crystal	system	method	remark	initial-state O 1s core-level binding energy shift relative to the O average in the defect-free film [eV]	initial-state O 1s core-level binding energy shift relative to the same atom in the defect-free structure [eV]
InGaZnO4 (amorphous, quench rate = 270 K/ps)	O atom (bonded to 3 In and 1 Zn; 3.90 Å from the defect) at an O vacancy holding two H (charge 0; as two H on metals; the missing O was bonded to 1 In, 1 Ga and 2 Zn; nearest metals Ga at 1.8 Å, Zn at 2.0 Å, In at 2.2 Å, Zn at 2.3 Å and In at 3.6 Å)	r2SCAN	not checked against measurements; a learned potential made the glass; with the core hole its sign may differ	-0.11	0.03